Computed values

w-aluminium nitride, Hf–Zn complex (HfAl–ZnAl), charge +1, spin 1/2, about Cs symmetry, nucleus: Al with 4 N at 1.87 to 1.90 Å, 1.9 Å from the atom with the most spin by HSE06 → ²⁷Al quadrupolar coupling constant 4.76 MHz, nuclear quadrupole coupling asymmetry η 0.42, Voronoi spin population of the atom -0.002 electrons, net s-electron spin within the atom's projector augmented-wave sphere -0.003 electrons, p-orbital spin population in the atom's PAW sphere -0.004 electrons, atomic d spin population ρd (PAW sphere) 0.003 electrons